First-principles data

formula  case  functional  effective coordination number of N  mean bond length around N [Å]
magnesium and tantalum co-doped zinc blende GaN, 16.7 at.% Mg and 8.33 at.% Ta on the cation sublattice  zero pressure, one Ga₃₆Mg₈Ta₄N₄₈ SQS  r²SCAN+rVV10  3.9  1.963